Simulation summary

α-aluminum, neutral C interstitial defect (C_i), 27-atom host supercell; DFT-r2SCAN; largest displacement of a host atom: 0.054 angstrom
YTi2Rh2 in I4/mmm, neutral H interstitial, 25-atom cell; DFT-r2SCAN; largest displacement of a host atom: 0.040 angstrom
La2Y2Sn2O in I4/mmm, neutral O interstitial, 35-atom cell; DFT-r2SCAN; largest displacement of a host atom: 0.296 angstrom
Ir2Ni3Cu3Al8 in P4mm, neutral Cu vacancy (VCu) (next to 8 Al, 5 Cu and 1 Ni), 32-atom host supercell; DFT-r2SCAN; largest displacement of a host atom: 0.095 angstrom
La2ZnIn in P4/mmm, neutral In vacancy (VIn), 32-atom host supercell; DFT-r2SCAN; largest displacement of a host atom: 0.055 angstrom
TaNb6MoC4 in P3m1, neutral N interstitial defect (N_i), 48-atom host supercell; DFT-r2SCAN; largest displacement of a host atom: 0.142 angstrom
Ba2Au3Si in Pmm2, neutral O interstitial defect (O_i), 24-atom host supercell; DFT-r2SCAN; largest displacement of a host atom: 0.923 angstrom
BeCdSe2 in P-4m2, neutral F interstitial defect (F_i), 32-atom host supercell; DFT-r2SCAN; largest displacement of a host atom: 0.969 angstrom
MnPd14Ag in P4/mmm, neutral O interstitial defect (O_i), 32-atom host supercell; DFT-r2SCAN; largest displacement of a host atom: 0.269 angstrom
Y4GaN3 in P6_3/mmc, neutral N interstitial (N_i), 48-atom host supercell; DFT-r2SCAN; largest displacement of a host atom: 0.128 angstrom
BaCaIr2N2 in P-4m2, neutral Ir interstitial (Ir_i), 24-atom host supercell; DFT-r2SCAN; largest displacement of a host atom: 0.478 angstrom
BaCuN in P-1, neutral H interstitial defect (H_i), 36-atom host supercell; DFT-r2SCAN; largest displacement of a host atom: 0.204 angstrom
Pd5Au in C2/m, neutral C interstitial defect (C_i), 36-atom host supercell; DFT-r2SCAN; largest displacement of a host atom: 0.129 angstrom
Sc2ZrGa9 in P4/mmm, neutral B interstitial defect (B_i), 48-atom host supercell; DFT-r2SCAN; largest displacement of a host atom: 0.225 angstrom
Zn3GeTe2F6 in C2, neutral O interstitial defect (O_i), 36-atom host supercell; DFT-HSE06; largest displacement of a host atom: 1.308 angstrom
WCrCo2 in P4/mmm, neutral C interstitial defect (C_i), 32-atom host supercell; DFT-r2SCAN; largest displacement of a host atom: 0.102 angstrom
Nb10Ge7 in P-31m, neutral H interstitial defect (H_i), 34-atom host supercell; DFT-r2SCAN; largest displacement of a host atom: 0.053 angstrom
MnGeCl4 in C2/m, neutral H interstitial defect (H_i), 36-atom host supercell; r2SCAN+rVV10; largest displacement of a host atom: 1.294 angstrom
Ta6NbMo in Cmmm, neutral C interstitial defect (C_i), 32-atom host supercell; DFT-r2SCAN; largest displacement of a host atom: 0.345 angstrom
Li4RuH6 in R-3c, neutral O interstitial defect (O_i), 44-atom host supercell; DFT-HSE06; largest displacement of a host atom: 1.158 angstrom
Zn2SnSi2O8 in C2/m, neutral H interstitial defect (H_i), 26-atom host supercell; DFT-r2SCAN; largest displacement of a host atom: 0.311 angstrom
monazite-type calcium sulfate, neutral O interstitial (O_i), 24-atom host supercell; DFT-HSE06; largest displacement of a host atom: 0.821 angstrom
Sn7Si9 in Cm, neutral Si vacancy (VSi) (site 4 of 9), 48-atom host supercell; DFT-r2SCAN; largest displacement of a host atom: 2.116 angstrom
Pb3Sn2SSe4 in I4/mmm, neutral antisite Se on the Pb sublattice (SePb) (next to 6 Se), 30-atom host supercell; DFT-r2SCAN (remark: doubtful: the cells may differ in a second way, such as a distortion that only some of them made, so their differences needn't come from the stated change); largest displacement of a host atom: 0.368 angstrom
YScCu in P31m, neutral Sc vacancy (VSc), 27-atom host supercell; DFT-r2SCAN; largest displacement of a host atom: 0.175 angstrom
K4AgAuP2 in C2/m, neutral Ag vacancy, 32-atom cell; DFT-r2SCAN; largest displacement of a host atom: 0.105 angstrom
V3FeGaSe8 in R3m, neutral antisite Fe on the vanadium sublattice (Fe_V), 26-atom host supercell; DFT-r2SCAN (remark: doubtful: the cells may differ in a second way, such as a distortion that only some of them made, so their differences needn't come from the stated change); largest displacement of a host atom: 0.309 angstrom
NaMoCl6 in R-3, neutral Cl interstitial (Cl_i), 32-atom host supercell; DFT-r2SCAN; largest displacement of a host atom: 2.381 angstrom
RuAgO3 in Pmmm, neutral H interstitial defect (H_i), 30-atom host supercell; DFT-r2SCAN; largest displacement of a host atom: 0.310 angstrom
Si6CGe5 in C222, neutral O interstitial, 24-atom cell; DFT-r2SCAN; largest displacement of a host atom: 0.521 angstrom
TaV3Te8 in P-6m2, neutral V interstitial, 36-atom cell; rVV10; largest displacement of a host atom: 0.102 angstrom
Sn2Ge2STe3 in Pm, neutral Sn vacancy (VSn) (2-fold site), 32-atom host supercell; r2SCAN+rVV10; largest displacement of a host atom: 1.838 angstrom